DFT results

Task: estimate the PBEsol on r2SCAN+rVV10 geometries result for an orthorhombic (Pca2_1) Hf₀.₅Zr₀.₅O₂(111) ferroelectric capacitor with Ru(0001) electrodes at zero bias (6 cation planes thick, ordered alloy, hcp Ru strained to fit the film, abrupt single-domain model, polarization counted from cubic fluorite, with Al in place of all the outermost cations and 1/2 O removed for each outermost cation at its top interface, polarized away from the top interface) (remark: not checked against measurements).
Answer: shift of the top interface's electron barrier from the stoichiometric interface's 0.11 eV